Simulation summary

Within DFT (PBEsol), TiWPtCu in P4mm, No. 99 is found to have an energy of formation of -0.2 eV/atom.
Within r2SCAN+rVV10, L12 LaTl3 (remark: doubtful: it includes the strain energy of another functional's geometry) is found to have an energy of formation of -0.4 eV/atom. When LaTl3 (Pm-3m) is measured, the formation enthalpy is -43.27 kcal/mol (AuCu3 type, 298 K, DTA).
LaAlSi in P-6m2, No. 187 was studied in DFT (PBEsol), where its energy of formation equals -0.7 eV/atom.
ordered Zr0.5Hf0.5C in P-6m2, No. 187 was studied in PW91, where its energy of formation equals -0.8 eV/atom.
Within r2SCAN+rVV10, calcium dicarbide-I is found to have an energy of formation of -0.2 eV/atom. When CaC2 (I4/mmm) is measured, the formation enthalpy is -14.1 kcal/mol (tetragonal).
Ni3C in P6322 was studied in r2SCAN meta-GGA, where its energy of formation equals 0.0 eV/atom. When Ni3C (R-3c) is measured, the formation enthalpy is 9.2 kcal/mol, or 0.0997 eV/atom (298 K).
Within DFT (PBEsol), SrPbMo2O8 in I-4, No. 82 is found to have an energy of formation of -2.3 eV/atom.
SrPd in Cmcm, No. 63 was studied in DFT (PBEsol), where its energy of formation equals -0.5 eV/atom.